amorphous phase of InGaZnO₄ (270 K/ps quench), Ga atom (bonded to 4 O; 3.79 Å from the defect) at interstitial H (charge -1; as H on metal; nearest metals In at 1.9 Å, In at 1.9 Å, Zn at 2.9 Å, Ga at 3.1 Å and Zn at 3.7 Å) by DFT (r2SCAN) (remark: such values missed their lab check; a learned potential made the glass; usually not the lowest form at this charge) -> ⁷¹Ga quadrupolar coupling constant C_Q 35.8 MHz, quadrupolar asymmetry parameter η_Q 0.24